Simulation summary

Calculations on the reaction O-H* + SiMe2(NMe2)2 → O-SiMe2(NMe2)* + HNMe2 (first ligand exchange) on alpha-cristobalite SiO2 (101) surface, single silanol coverage 4.9 /nm² (surface supercell of 1.63 nm²) with rev-vdW-DF2//r2SCAN+rVV10 (remark: r2SCAN+rVV10 missed its lab check on barriers; a higher saddle may lie on the way; the by-product is still bonded) yield an Ea,rev (from adsorbed products) of -0.03 eV.

With DFT-PBEsol, we obtain for a superlattice built from repeated rutile TiO2/SiO2 (100) bilayers (1 and 1 cation planes in turn, stress-free, space group Cmmm, the ideal rutile cell's axes, single domain at 0 K and fixed strain) (remark: the same calculation in r2SCAN+rVV10 missed its lab check; undoped rutile TiO2 comes out much too soft) a smallest principal component of the static permittivity tensor of 20.7, an intermediate principal static relative permittivity of 34.1 and a static dielectric constant εs (largest principal component) of 422.

Calculations on InP (F-43m) (in tension along [100], other stresses relaxed) with DFT (r2SCAN) (remark: this method missed its lab check) yield an ideal tensile strength σ_ideal at the first Cauchy stress maximum of 20.6 GPa and a σ_ideal/E of 0.342.

With DFT (r2SCAN), we obtain for an O atom (bonded to 3 In and 1 Ga at 2.05 to 2.30 Å) in amorphous InGaZnO_x (In/Ga/Zn molar ratio 4/1/1) (melt-quench model no. 4, without defects) (remark: such values missed their lab check; a learned potential made the glass) a nuclear quadrupole coupling constant C_Q of ¹⁷O of 2.35 MHz and an asymmetry parameter η of the electric field gradient tensor of 0.70.

With DFT (r2SCAN), we obtain for Si substituting for Ir at the Σ3 (111)[1-10] symmetric tilt grain boundary in IrAl with the CsCl structure (preferred segregation site, areal solute density 1/0.62 nm⁻²) a shortest Si-Ir distance from the solute of 2.33 Å, a shortest Si-Al distance from the solute of 2.59 Å, a Si solute charge from Bader analysis of -0.10 e and a Voronoi atomic volume of segregated Si of 15.0 Å³.

Calculations on the transition state for F penetration into the Mo(110) surface (the most weakly bound atom of an adsorbed layer of 5.3 F atoms/nm² (3 per cell), with the others left on the surface, between its most stable site on the surface and that 2.15 to 4.3 Å deep) with rev-vdW-DF2 (remark: the saddle leads to a state with another adatom moved) yield a frequency ν of the softer of the two F vibrations perpendicular to the diffusion path, host held fixed of 506 cm-1 and a F local vibrational mode (LVM) frequency, higher of two normal to the migration path, host frozen of 625 cm-1.

Calculations on gaseous HOCO (name: hydroxyformyl radical) with r2SCAN-D4//ωB97X-D3(BJ) (remark: this method's mean absolute error is over its lab check's limit) yield an adiabatic electron affinity of 1.27 eV.

With PBEsol on r2SCAN+rVV10 geometries, we obtain for a free-standing (100) slab of monoclinic (P21/c) HfO2 with 6 cation layers (2 × (O → NH) per face per cell, cell area 27 Å²) (remark: not checked against measurements; sensitive to the arrangement of H) an unsigned vacuum potential jump ΔV_vac between opposite faces of 0.00 eV.

Calculations on the gas-phase ion-pair process e⁻ + Mo(NH2)2 → Mo(NH2)⁺ + NH2⁻ + e⁻ with r2SCAN-D4//ωB97X-D3(BJ) (remark: not checked against measurements) yield a thermochemical reaction threshold ΔE(0 K) of 9.73 eV.

With optB88-vdW//rev-vdW-DF2, we obtain for SiOH adsorbed on Si-terminated Mo3Si(110) (remark: the same calculation in rev-vdW-DF2 missed its lab check) a formation energy relative to H2O(g), SiH4(g) and H2(g) of -1.30 eV.

Calculations on interstitial oxygen near the interface between Si4O5N2 and Si(001) (0.5 Å into the amorphous Si4O5N2 from interface 2, bonded to 2 Si at charge 0) with DFT (r2SCAN) (remark: one site in one model; shallow levels aren't counted; the defect moves or rebonds away from this site) yield a thermodynamically stable charge state across the entire band gap of Si of 0.00 e.

With r2SCAN-D4//ωB97X-D3(BJ), we obtain for gaseous Ru(allyl)2(cod) (name: bis(allyl)(1,5-cyclooctadiene)ruthenium) (remark: not checked against measurements; the ion is at best metastable) an EA (adiabatic, to the rearranged anion) of 0.13 eV and a VDE of the anion after isomerisation of 1.61 eV.

With DFT (r2SCAN), we obtain for an O atom (bonded to 3 Ga; 3.74 Å from the defect) at interstitial H (charge -1; as a hydroxyl; nearest metals Ga at 2.6 Å, Ga at 2.6 Å, In at 2.8 Å, Ga at 3.1 Å and Ga at 3.1 Å) in amorphous In-Ga oxide (In:Ga = 1:5) (remark: such values missed their lab check; a learned potential made the glass; metals trap two of the electrons, and in HSE06 such forms are almost never as stable as charge +1) a nuclear quadrupole coupling constant C_Q of ¹⁷O of 3.72 MHz and an asymmetry parameter η of the electric field gradient tensor of 0.67.

With ωB97X-D3(BJ), we obtain for gaseous ReO2Cl (name: chlorodioxorhenium) a zero-point vibrational energy of 0.200 eV.

Calculations on decomposition of adsorbed CCHC(CHC)CHC to adsorbed CCHCCHC and adsorbed CHC on the Co(0001) surface with r2SCAN+rVV10//rev-vdW-DF2 (remark: not checked against measurements; its magnetic state may differ from rev-vdW-DF2's) yield a reaction energy at infinite separation of the adsorbed species of 0.23 eV.

With r2SCAN+rVV10, we obtain for a polar o-phase (Pca21) HfO2 (111) layer between two grounded N-terminated VN (111) contacts (6 cation planes thick, rock-salt VN strained to fit the film, abrupt single-domain model, polarization counted from cubic fluorite, at the interface that the polarization points toward) (remark: not checked against measurements; the electrode is strained by up to 7.3%; an electrode reconstructed) an interfacial Hf–V contact density (Hf in the film, V in the electrode) of 11.1 per nm², a smallest interatomic separation between film-side Hf and electrode-side V of 2.96 Å and a ⟨d⟩ of Hf(film)–V(electrode) contacts of 3.38 Å.